First-principles data

Formula & System & Theory & Remark & Result \\
\hline
Si3Ge in the P-4m2 structure with 2.08% substitution of Si by Zn (7.5×10²⁰ cm⁻³) & ordered alloy, charge-neutral dopants repeated periodically, Si_2Ge_2-coordinated site, cell at the pristine-host r2SCAN lattice, site symmetry mm2 (C2v), spin-orbit omitted & TASK on r2SCAN geometries & the same calculation in HSE06 missed its lab check; another form is close in energy, and other methods may prefer it & hole optical mass from rigid-band filling of the pure host to the same carrier concentration 0.344 mₑ; unscreened free-carrier plasma energy from rigid emptying of the undoped host's valence bands to the same hole concentration 2.46 eV \\
S-doped 3C-SiC (F-43m) with 3.12% of the C sites substituted (1.5×10²¹ cm⁻³) & neutral dopants in a periodic supercell, undoped r2SCAN lattice parameters, without SOC & r²SCAN & the same calculation in HSE06 missed its lab check & optical mass m_opt of the unperturbed host bands filled to the same electron concentration 0.413 mₑ; rigid-band unscreened plasma energy of the pristine host at equal electron density 3.18 eV \\
F-43m AlAs containing 6.8×10²⁰ cm⁻³ of Si_Al defects (3.12% of Al sites) & neutral dopants in a periodic supercell, undoped r2SCAN lattice parameters, without SOC & HSE06 on r2SCAN geometries & this method missed its lab check & optical mass m_opt of the unperturbed host bands filled to the same electron concentration 0.398 mₑ; rigid-band unscreened plasma energy of the pristine host at equal electron density 1.54 eV \\
F-43m GaP containing 3.9×10²⁰ cm⁻³ of Si_Ga defects (1.56% of Ga sites) & neutral dopants in a periodic supercell, undoped r2SCAN lattice parameters, without SOC & LAK on r2SCAN geometries & the same calculation in HSE06 missed its lab check; the sampled k-points may miss some valleys & conductivity effective mass of the undoped host with an equal electron concentration in jellium 0.401 mₑ; unscreened free-carrier plasma energy of the undoped crystal with as many electrons and a uniform neutralising background 1.15 eV \\
F-43m SiGe containing 7.3×10²⁰ cm⁻³ of Zn_Si defects (3.12% of Si sites) & ordered alloy, periodic dopants in charge state q = 0, undoped lattice parameters from r2SCAN, w/o SOC & r²SCAN & the same calculation in HSE06 missed its lab check & hole optical mass from rigid-band filling of the pure host to the same carrier concentration 0.347 mₑ; unscreened free-carrier plasma energy from rigid emptying of the undoped host's valence bands to the same hole concentration 2.41 eV \\
InAlP2:S (space group P-4m2) with S substituting 1.56% of P, [S_P] = 3.4×10²⁰ cm⁻³ & ordered alloy, periodic dopants in charge state q = 0, undoped lattice parameters from r2SCAN, w/o SOC & LAK on r2SCAN geometries & the same calculation in HSE06 missed its lab check & optical mass m_opt of the unperturbed host bands filled to the same electron concentration 0.452 mₑ; rigid-band unscreened plasma energy of the pristine host at equal electron density 1.02 eV \\
F-43m BP containing 6.7×10²⁰ cm⁻³ of Ge_B defects (1.56% of B sites) & neutral dopants in a periodic supercell, undoped r2SCAN lattice parameters, without SOC & TASK on r2SCAN geometries & the same calculation in HSE06 missed its lab check & optical mass m_opt of the unperturbed host bands filled to the same electron concentration 0.352 mₑ; rigid-band unscreened plasma energy of the pristine host at equal electron density 1.62 eV \\
AlSb (F-43m) with a substitutional germanium concentration of 1.1×10²¹ cm⁻³ (6.25% of the antimony sublattice) & ordered neutral dopants, r2SCAN+rVV10 lattice parameters of the pristine host, spin-orbit coupling neglected & TASK on r2SCAN geometries & the same calculation in HSE06 missed its lab check & hole optical mass from rigid-band filling of the pure host to the same carrier concentration 0.435 mₑ; unscreened free-carrier plasma energy from rigid emptying of the undoped host's valence bands to the same hole concentration 1.84 eV \\
AlSb (F-43m) with a substitutional selenium concentration of 1.1×10²¹ cm⁻³ (6.25% of the antimony sublattice) & ordered neutral dopants, r2SCAN+rVV10 lattice parameters of the pristine host, spin-orbit coupling neglected & LAK on r2SCAN geometries & the same calculation in HSE06 missed its lab check; the sampled k-points may miss some valleys & conductivity effective mass of the undoped host with an equal electron concentration in jellium 0.414 mₑ; unscreened free-carrier plasma energy of the undoped crystal with as many electrons and a uniform neutralising background 1.89 eV \\
F-43m BP containing 6.7×10²⁰ cm⁻³ of S_P defects (1.56% of P sites) & neutral dopants in a periodic supercell, undoped r2SCAN lattice parameters, without SOC & TASK on r2SCAN geometries & the same calculation in HSE06 missed its lab check & optical mass m_opt of the unperturbed host bands filled to the same electron concentration 0.352 mₑ; rigid-band unscreened plasma energy of the pristine host at equal electron density 1.62 eV \\
2H-WSe2:Hf (P63/mmc, [Hf] = 6.7×10²⁰ cm⁻³, 4.17% of W sites) & bulk layered material, ordered neutral dopants, lattice constants fixed at pristine r2SCAN+rVV10 values, SOC neglected & r2SCAN on r2SCAN+rVV10 geometries & the same calculation in HSE06 missed its lab check; the sampled k-points may miss some valleys & m*_opt (undoped host + jellium, same hole concentration) 0.874 mₑ; ħω_p (unscreened, undoped host with jellium background, equal hole density) 1.46 eV \\
2H-phase MoTe2 (P63/mmc) with 12.5% substitution of V for Mo (dopant density 1.6×10²¹ cm⁻³) & bulk layered material, ordered neutral dopants, lattice constants fixed at pristine r2SCAN+rVV10 values, SOC neglected & r2SCAN on r2SCAN+rVV10 geometries & the same calculation in HSE06 missed its lab check & hole optical mass from rigid-band filling of the pure host to the same carrier concentration 1.42 mₑ; unscreened free-carrier plasma energy from rigid emptying of the undoped host's valence bands to the same hole concentration 1.25 eV \\
Si3Ge (P-4m2) with Te on 3.12% of the Ge sites (3.8×10²⁰ cm⁻³) & ordered alloy, periodic array of neutral dopants, at the undoped r2SCAN lattice, no spin-orbit coupling & HSE06 on r2SCAN geometries & this method missed its lab check & optical mass m_opt of the unperturbed host bands filled to the same electron concentration 0.433 mₑ; rigid-band unscreened plasma energy of the pristine host at equal electron density 1.55 eV \\
In-doped 3C-SiC (F-43m) with 3.7% of the C sites substituted (1.8×10²¹ cm⁻³) & neutral dopants in a periodic supercell, undoped r2SCAN lattice parameters, without SOC & HSE06 on r2SCAN geometries & this method missed its lab check; dopant states pin the Fermi level, so the carrier count is an estimate & optical mass m_opt of the unperturbed host bands filled to the same electron concentration 0.295 mₑ; rigid-band unscreened plasma energy of the pristine host at equal electron density 0.647 eV \\
2H-MoS2:Re (P63/mmc, [Re] = 7.7×10²⁰ cm⁻³, 4.17% of Mo sites) & bulk layered material, ordered neutral dopants, lattice constants fixed at pristine r2SCAN+rVV10 values, SOC neglected & r2SCAN on r2SCAN+rVV10 geometries & the same calculation in HSE06 missed its lab check & optical mass m_opt of the unperturbed host bands filled to the same electron concentration 0.710 mₑ; rigid-band unscreened plasma energy of the pristine host at equal electron density 1.22 eV \\
2H-MoSe2:Cl (P63/mmc, [Cl] = 5.0×10²⁰ cm⁻³, 1.56% of Se sites) & layered bulk, q = 0 dopants in a periodic supercell, cell fixed at the host r2SCAN+rVV10 lattice, dopant site 3m, spin-orbit coupling not included & LAK on r2SCAN+rVV10 geometries & the same calculation in HSE06 missed its lab check; another form is close in energy, and other methods may prefer it & optical mass m_opt of the unperturbed host bands filled to the same electron concentration 0.668 mₑ; rigid-band unscreened plasma energy of the pristine host at equal electron density 1.02 eV \\